{"compound": "Ag7Sn intermetallic", "space_group": "Fm-3m", "system": "point defect V_Sn^0, 32 atoms/cell", "method": "BEEF-vdW", "N(E) within ~0.4 eV of EF [states/eV per atom]": 0.291}
{"compound": "NiCu6Zn intermetallic", "space_group": "P4/mmm", "method": "r²SCAN", "N(E) within ~0.4 eV of EF [states/eV per atom]": 0.348}
{"compound": "Cr3W2 intermetallic", "space_group": "C2/m", "method": "r²SCAN", "N(E) within ~0.4 eV of EF [states/eV per atom]": 0.644}
{"compound": "Ti6CN", "space_group": "P-31c", "system": "point defect V_C^0, 48 atoms/cell", "method": "GGA-PBEsol", "remark": "doubtful: the average over energy may be far from the value at the Fermi level itself, and can even change the other way", "N(E) within ~0.4 eV of EF [states/eV per atom]": 0.956}
{"compound": "Sc2AsTe", "space_group": "R-3m", "system": "Cl substituting for Te, 1 in 7", "method": "r2SCAN+SOC", "N(E) within ~0.4 eV of EF [states/eV per atom]": 0.473}
{"compound": "platinum cadmium phosphide (Pt5CdP)", "space_group": "P4/mmm", "system": "point defect Ga_Cd, substituted fraction x = 1/4", "method": "WC", "N(E) within ~0.4 eV of EF [states/eV per atom]": 0.394}
{"compound": "copper platinum antimonide (CuPtSb)", "space_group": "Cmce", "method": "GGA-PBEsol", "N(E) within ~0.4 eV of EF [states/eV per atom]": 0.376, "Hill-averaged shear modulus GH [GPa]": 42.23, "Young's modulus (Voigt–Reuss–Hill average) [GPa]": 115.5, "VRH Poisson's ratio": 0.367, "polycrystalline longitudinal sound velocity [km s⁻¹]": 4.065, "speed of sound (shear waves, polycrystal) [km s⁻¹]": 1.862}
{"compound": "CuTiZrS4", "space_group": "Imma", "method": "r2SCAN-L", "N(E) within ~0.4 eV of EF [states/eV per atom]": 0.493}
{"compound": "rocksalt InSe", "system": "point defect Hf_In, substituted fraction x = 1/16", "method": "HSE06", "N(E) within ~0.4 eV of EF [states/eV per atom]": 0.381}
{"compound": "niobium silicide (Nb3Si2)", "space_group": "P4/mbm", "system": "point defect Au_Si, substituted fraction x = 1/12", "method": "vdW-DF3-opt1", "N(E) within ~0.4 eV of EF [states/eV per atom]": 0.532}
{"compound": "SrLaPt2P2", "space_group": "P63/mmc", "system": "neutral La vacancy, 36-atom cell", "method": "r2SCAN+D3(BJ)", "N(E) within ~0.4 eV of EF [states/eV per atom]": 0.376}
{"compound": "cobalt selenide (CoSe)", "space_group": "R3m", "method": "LDA", "N(E) within ~0.4 eV of EF [states/eV per atom]": 0.924}
{"compound": "BaMgPt2In intermetallic", "space_group": "I-4m2", "system": "point defect Ni_Pt, doped with 10% nickel", "method": "HISS", "N(E) within ~0.4 eV of EF [states/eV per atom]": 0.401}
{"compound": "Ca3InNSb2", "space_group": "Immm", "method": "HISS", "N(E) within ~0.4 eV of EF [states/eV per atom]": 0.045}
{"compound": "Sc6InGa intermetallic", "space_group": "P4/mmm", "method": "rev-vdW-DF2", "remark": "doubtful: the average over energy may be far from the value at the Fermi level itself, and can even change the other way", "N(E) within ~0.4 eV of EF [states/eV per atom]": 1.400}
{"compound": "La8Ge3AsTe4", "space_group": "R-3m", "system": "point defect Cl_Te (site 2 of 2), substituted fraction x = 1/8", "method": "HSE06", "N(E) within ~0.4 eV of EF [states/eV per atom]": 0.239}
{"compound": "titanium tantalum carbide (TiTaC)", "space_group": "R3m", "system": "point defect Mo_Ta (site 1 of 2), substituted fraction x = 1/8", "method": "r²SCAN", "N(E) within ~0.4 eV of EF [states/eV per atom]": 0.633}
{"compound": "calcium iron oxide (Ca3FeO4)", "space_group": "Pm-3m", "method": "r²SCAN", "remark": "doubtful: the run may have ended in a false, metastable or unconverged electronic or spin state", "N(E) within ~0.4 eV of EF [states/eV per atom]": 0.397, "spin polarization near the Fermi level [%]": -100}
{"compound": "PtAu5Ag4 intermetallic", "space_group": "P4/mmm", "system": "point defect Cd_Ag (site 1 of 2), substituted fraction x = 1/16", "method": "OFR2", "N(E) within ~0.4 eV of EF [states/eV per atom]": 0.367}
{"compound": "AgAl7", "space_group": "Fm-3m", "system": "Li substituting for Ag, 1 in 4", "method": "GGA-PBEsol", "N(E) within ~0.4 eV of EF [states/eV per atom]": 0.372}
{"compound": "Si6C5Ge", "space_group": "Pm", "system": "point defect P_C (site 5 of 5), doped with 10% phosphorus", "method": "GGA-PBEsol", "N(E) within ~0.4 eV of EF [states/eV per atom]": 0.130}
{"compound": "IrCoZn6 intermetallic", "space_group": "Pmm2", "method": "r2SCAN+rVV10", "N(E) within ~0.4 eV of EF [states/eV per atom]": 0.409}
{"compound": "B2 VRu", "system": "point defect Ni_V, substituted fraction x = 1/16", "method": "HSEsol", "remark": "doubtful: the cell isn't fully relaxed", "N(E) within ~0.4 eV of EF [states/eV per atom]": 0.799}
{"compound": "Cu2STe", "space_group": "I-42d", "method": "r²SCAN", "N(E) within ~0.4 eV of EF [states/eV per atom]": 0.684}
{"compound": "hafnium zirconium titanium nitride (HfZr4Ti2N7)", "space_group": "R3m", "system": "point defect C_N (site 2 of 7), doped with 4.76% carbon", "method": "GGA-PBEsol", "N(E) within ~0.4 eV of EF [states/eV per atom]": 0.348}
{"compound": "Ti2VPd", "space_group": "Ama2", "method": "r2SCAN+SOC", "N(E) within ~0.4 eV of EF [states/eV per atom]": 1.002}
{"compound": "palladium telluride (Pd3Te2)", "space_group": "Cmcm", "system": "point defect Pt_Pd (9-fold site), doped with 8.33% platinum", "method": "AM05", "N(E) within ~0.4 eV of EF [states/eV per atom]": 0.556}
{"compound": "niobium tungsten selenide (Nb3WSe8)", "system": "point defect V_Se^0 (site 3 of 4) in a sheet, 36 atoms/cell", "method": "r²SCAN", "N(E) within ~0.4 eV of EF [states/eV per atom]": 0.390}
{"compound": "W2MoVSe8", "space_group": "Pmm2", "system": "Sb substituting for W (site 2 of 2), 1 in 4", "method": "r2SCAN+rVV10", "N(E) within ~0.4 eV of EF [states/eV per atom]": 0.431}
{"compound": "Ba2AuIn4Ge3", "space_group": "P-4m2", "system": "neutral Ba vacancy, 30-atom cell", "method": "HSE06", "N(E) within ~0.4 eV of EF [states/eV per atom]": 0.337}
{"compound": "PdSnF6", "space_group": "P-31c", "system": "Cr substituting for Pd, 1 in 6", "method": "HSE06", "N(E) within ~0.4 eV of EF [states/eV per atom]": 0.131, "spin polarization near the Fermi level [%]": -100, "maximum site-projected spin moment [Bohr magnetons]": 2.630}
{"compound": "Y4Zn3Al intermetallic", "space_group": "Pmmm", "system": "point defect V_Y^0 (next to 2 Al and 6 Zn), 32 atoms/cell", "method": "HSE06", "N(E) within ~0.4 eV of EF [states/eV per atom]": 0.576}